Simulation summary

crystal & space group & system & method & remark & result \\
\hline
ZrPtPdIn & F-43m & Sn substituting for In, 1 in 8 & HSE06 hybrid DFT & - & near-Fermi-level density of states (DOS, window half-width ≈ 0.4 eV) 0.447 states/eV per atom \\
Sc$_{8}$C$_{2}$N$_{2}$Se$_{3}$S & C2/m, #12 & - & r2SCAN meta-GGA & - & near-Fermi-level density of states (DOS, window half-width ≈ 0.4 eV) 0.276 states/eV per atom; enthalpy of mixing ΔH$_{mix}$ from the P2/m end members Sc$_{4}$CNSe$_{2}$ and Sc$_{4}$CNS$_{2}$ 6.608 meV/atom \\
TaMo$_{2}$B$_{2}$ & P4/mbm, #127 & (100) face, thickness t = 9.1 Å & r2SCAN meta-GGA & - & surface energy γ 3.06 J/m2 \\
CaAl$_{2}$Te$_{4}$ & P4/nbm, #125 & (100) face, thickness t = 12.0 Å & PET-OMat-S (machine-learned potential) & - & surface energy γ 0.11 J/m2 \\
SrVAlS4 & P4/nbm & - & DFT-LDA & doubtful: the gap is so narrow that the bands may be crossed or inverted & calculated energy band gap 0.08 eV \\
PtNi$_{5}$GeSi$_{5}$ & Pm, #6 & neutral Pt antisite on the Ni site (next to 1 Ge and 5 Si), 24-site supercell & HSE06 hybrid DFT & - & near-Fermi-level density of states (DOS, window half-width ≈ 0.4 eV) 0.199 states/eV per atom \\
LaHf2Pd9 & P4/mmm & neutral Hf-on-Pd antisite (site 3 of 4), 24-atom cell & DFT (PBEsol) & - & near-Fermi-level density of states (DOS, window half-width ≈ 0.4 eV) 0.406 states/eV per atom \\
AgAl & Fmm2 & Au substituting for Ag (site 2 of 4), 1 in 12 & r2SCAN meta-GGA & - & near-Fermi-level density of states (DOS, window half-width ≈ 0.4 eV) 0.333 states/eV per atom \\
VRh & P4/mmm, #123 & In incorporated on the Rh sublattice, on 1 of 16 sublattice sites & r2SCAN meta-GGA & - & cell parameter a 2.718 Å; lattice parameter c 3.681 Å; avg. dopant–NN distance (12 neighbors) 2.775 Å; ΔV/V (per-atom volumes) 1.514 % \\
CdZn4Se4Te & Imm2 & (100) surface, 8.2 Å film & r2SCAN meta-GGA & - & ionisation energy 5.68 eV \\
Mg$_{3}$CdZn$_{4}$O$_{8}$ & C2, #5 & Ni incorporated on the Zn sublattice (site 1 of 3), on 1 of 8 sublattice sites & rev-vdW-DF2 & - & calculated energy gap between occupied and unoccupied states 0.126 eV \\
ZrNbGa & I4/mmm & (100) surface, 5.7 Å film & r2SCAN meta-GGA & - & near-Fermi-level density of states (DOS, window half-width ≈ 0.2 eV) 1.191 states/eV per atom \\
SrCaSi & F-43m, #216 & (110) face, thickness t = 10.4 Å & HSE06 hybrid DFT & - & mean nearest-neighbour distance 3.089 Å; slab thickness between the outermost nuclei 8.130 Å; separation of the closest pair of atoms 2.989 Å \\
Fe$_{2}$NiPt & P4/mmm, #123 & - & PBEsol+DMFT & - & largest local d moment surviving at long times in the paramagnet 2.317 μ_B; maximum equal-time d-shell moment 2.642 μ_B \\
Ta$_{2}$CrFe & Pm-3m, #221 & - & r2SCAN meta-GGA & doubtful: the run may have ended in a false, metastable or unconverged electronic or spin state & magnetic moment 0.21 Bohr magnetons per atom \\
Li$_{18}$Th$_{9}$As$_{16}$Se$_{2}$ & C2/m, #12 & short dopant–dopant distance & HSE06 hybrid DFT & - & calculated largest E$_{g}$ near the Fermi energy 1.411 eV; calculated energy gap between occupied and unoccupied states 0.000 eV \\
CaLa$_{2}$SbN & P4/mmm, #123 & neutral Ca vacancy, 30-site supercell & r2SCAN meta-GGA & - & near-Fermi-level density of states (DOS, window half-width ≈ 0.4 eV) 0.572 states/eV per atom \\
Cd$_{4}$SnGeO$_{8}$ & C2/m, #12 & neutral O vacancy (next to 1 Ge), 28-site supercell & r2SCAN meta-GGA & - & calculated energy gap between occupied and unoccupied states 0.132 eV \\
Ge$_{2}$STe & P2$_{1}$/m, #11 & (110) face, thickness t = 6.6 Å & PET-OMAD-S (machine-learned potential) & - & surface energy γ 0.27 J/m2 \\
AuAg & Imma, #74 & (001) face, thickness t = 14.2 Å & DFT (PBEsol) & - & calculated energy band gap 0.00 eV \\
D019 Ti3In & P63/mmc & Ga substituting for In, 1 in 6 & r²SCAN+D3(BJ) & - & substitutional energy -0.57 eV \\
Sn$_{5}$Se$_{7}$ & C2/m, #12 & - & PET-OMat-S (machine-learned potential) & - & K$_{0}$ 19 GPa \\
CuBi3O6 & P2/m & neutral Cu vacancy, 40-atom cell & optB88-vdW & doubtful: the result may have an error that comes from the set-up or the analysis & calculated largest E$_{g}$ near the Fermi energy 0.397 eV \\
BaCaSn & Pnma, #62 & (001) face, thickness t = 9.6 Å & HSE06 hybrid DFT & - & mean nearest-neighbour distance 3.283 Å; slab thickness between the outermost nuclei 8.379 Å; separation of the closest pair of atoms 3.166 Å \\